{"compound": "tetragonal Rh3GaSr8O16", "space_group": "I-42m, no. 121", "method": "r2SCAN", "electrons per atom (filled shells, Ga 4s)": 0.5, "band centre from the Fermi level (filled shells, Ga 4s) [eV]": -6.85, "electrons per atom (filled shells, Ga 4p)": 0.7, "band centre from the Fermi level (filled shells, Ga 4p) [eV]": -4.53, "electrons per atom (filled shells, Rh 4d)": 6.9, "band centre from the Fermi level (filled shells, Rh 4d) [eV]": -3.80}
{"compound": "orthorhombic Sn3Ga3Nb10", "space_group": "Fmm2, no. 42", "method": "r2SCAN", "states at the Fermi level per eV per atom of its element (Nb 4d)": 0.88, "states at the Fermi level per eV per atom of its element (Ga 4s)": 0.018, "states at the Fermi level per eV per atom of its element (Ga 4p)": 0.16, "states at the Fermi level per eV per atom of its element (Sn 5s)": 0.020, "states at the Fermi level per eV per atom of its element (Sn 5p)": 0.14}
{"compound": "monoclinic PuSrO4", "space_group": "C2/m, no. 12", "method": "r2SCAN+U", "site moments (Pu) [μB]": 2.08}
{"compound": "Tl2CaThSe4", "space_group": "P2/m", "method": "r2SCAN+rVV10", "electrons per atom (filled shells, Tl 6s)": 1.9, "band centre from the valence band top (filled shells, Tl 6s) [eV]": -4.64, "electrons per atom (filled shells, Tl 6p)": 0.9, "electrons per atom (filled shells, Th 6d)": 2.3, "electrons per atom (filled shells, Th 5f)": 0.6, "band centre from the valence band top (filled shells, Th 5f) [eV]": -1.69}
{"compound": "orthorhombic Zn3LaP3", "space_group": "Pnma, no. 62", "method": "r2SCAN", "electron mass (along c) [m_e]": 0.28, "electron mass (along b) [m_e]": 0.29, "electron mass (along a) [m_e]": 0.63}
{"compound": "tetragonal Fe2BiCaO6", "space_group": "I4mm, no. 107", "method": "r2SCAN+U", "mean Bader basin volume (Ca) [Å³]": 12.5, "mean Bader basin volume (Bi) [Å³]": 17.7, "mean Bader basin volume (Fe) [Å³]": 6.9, "mean Bader basin volume (O) [Å³]": 12.3}
{"compound": "Zr4AlGe7", "space_group": "I-4m2", "method": "r2SCAN", "permittivity at 633 nm (ε1)": 8.0, "permittivity at 633 nm (ε2)": 27}
{"compound": "monoclinic PbNaB5O9", "space_group": "P2_1/c, no. 14", "method": "r2SCAN", "elastic constant (C11) [GPa]": 183, "elastic constant (C12) [GPa]": 18.1, "elastic constant (C13) [GPa]": 14.7, "elastic constant (C22) [GPa]": 41.7, "elastic constant (C23) [GPa]": 18.6, "elastic constant (C33) [GPa]": 48.2}
{"compound": "hexagonal GaRhNb", "space_group": "P-6m2, no. 187", "method": "r2SCAN", "field gradient Vzz (Nb) [×10²¹ V/m²]": -6.88, "field gradient's asymmetry (Nb)": 0.00, "quadrupole coupling size (Nb) [MHz]": 53.2, "highest NQR line (Nb) [MHz]": 8.87, "field gradient Vzz (Rh) [×10²¹ V/m²]": 3.67, "field gradient's asymmetry (Rh)": 0.00}
{"compound": "hexagonal AuCuIrMg3Y3", "space_group": "P-6, no. 174", "method": "r2SCAN", "volume [Å³/atom]": 21.5}
{"compound": "monoclinic MoZnF6", "space_group": "C2/m, no. 12", "method": "r2SCAN+U+rVV10", "hole mass (along [10−1]) [m_e]": 4.2, "hole mass (along [101]) [m_e]": 9.4}
{"compound": "InAlIrO6", "space_group": "P-31c", "method": "r2SCAN", "shear modulus [GPa]": 86.1, "Young's modulus [GPa]": 223, "Poisson ratio": 0.30, "density [g/cm³]": 7.26, "hydrostatic bulk modulus [GPa]": 177, "universal anisotropy index": 0.24}
{"compound": "CuCl-IV", "method": "r2SCAN", "mean electron effective mass [m_e]": 0.29, "expt.": "CuCl (zinc blende, F-43m): electron mass 0.42 m_e"}
{"compound": "orthorhombic InZnYTe3", "space_group": "Cmcm, no. 63", "method": "r2SCAN+rVV10", "density [g/cm³]": 5.85}
{"compound": "SrZrSi2O7", "space_group": "P21/c", "method": "r2SCAN", "elastic constant (C11) [GPa]": 206, "elastic constant (C12) [GPa]": 66.4, "elastic constant (C13) [GPa]": 71.0, "elastic constant (C22) [GPa]": 141, "elastic constant (C23) [GPa]": 89.3, "elastic constant (C33) [GPa]": 180}
{"compound": "KTP-type AgTiO5P", "method": "r2SCAN", "electron mass (along b) [m_e]": 9.8, "electron mass (along c) [m_e]": 13}